DFT results

DFT (PBEsol) predicts that a sheet of ordered WS1.5Se0.5 (remark: doubtful) has an effective mass of electrons of 0.39 m0.

PBE+D3(BJ) gives Mg2Br3I [P3m1] (-1.5% uniaxial strain along [11-20]) a volume per atom of 27.9 Å3/atom.

PET-OMat-S (machine-learned potential) predicts that InAl2BAs4 [P3m1] has an elastic stiffness coefficient c44 of 30.62 GPa, a Hill-averaged Poisson ratio of 0.286, an empirically estimated Vickers hardness of 5.055 GPa, a longitudinal sound speed in the polycrystalline material of 5.035 km s⁻¹, a speed of sound (shear waves, polycrystal) of 2.755 km s⁻¹ and a Debye temperature from elastic wave velocities of 323.7 K.

r2SCAN meta-GGA gives the Pd-Au-Sn compound PdAuSn8 [C222] (biaxial ε_∥ = +3%, (100) plane) a unit-cell parameter a of 6.281 Å, a lattice parameter b of 12.20 Å, a lattice parameter c of 6.651 Å, a ρ of 8.168 g/cm³, an average nearest-neighbor distance of 2.833 Å and a minimum first-shell distance around Pd of 2.804 Å.

BLYP gives the Ti-Sn compound Ti5Sn3 [P63/mcm] a density of states N(E) averaged over approximately E_F ± 0.4 eV of 1.066 states/eV per atom.

RPBE predicts that tungsten zirconium nitride (WZr7N8) [P-3m1] has a calculated band gap of 0.00 eV.

DFT (PBEsol) gives MoSeTe [P-3m1] a calculated minimum vertical band gap of 1.278 eV.

AM05 gives a sheet of ordered Cd0.75Zn0.25F2 an electron affinity χ of 4.61 eV.

DFT-LDA gives a sheet of molybdenum selenide (MoSe2) (in-plane uniaxial ε = -1.2%, ⊥ shortest lattice translation) a frequency of the lowest Γ-point optical mode (negative values denote imaginary frequencies) of 170.9 cm^-1.

DFT (PBEsol) gives Ga2AlBAs4 [P3m1] (-4.5% strain along [1-100], no Poisson relaxation) an energy difference ΔE with respect to the unstrained lattice of 18.92 meV/atom and a tension-positive uniaxial stress of -6.884 GPa.

PBE+D3(BJ) predicts that ordered BiSbSe1.5Te1.5 [Pm] has a volume per atom of 30.1 Å3/atom.

HSE06@PBE gives ordered In0.5Al0.5N [P3m1] (using the GaAlN2 cell parameters) a calculated band gap of 2.78 eV. Measurements on In0.5Al0.5N (alloy, wurtzite, P63mc) find an optical gap of 2.56 eV (film, sputtered on sapphire, degenerate n-type 10^20-10^21 cm-3, Burstein-Moss shifted).